{"compound": "rhombohedral ordered HgS₀.₂₅Se₀.₅Te₀.₂₅", "space_group": "#160", "method": "PET-MAD-S 1.6 (machine-learned potential)", "bulk modulus [GPa]": 45}
{"compound": "tetragonal ordered TiSi₀.₅Ge₀.₅O₄", "space_group": "#119", "method": "PBEsol", "bulk modulus [GPa]": 227}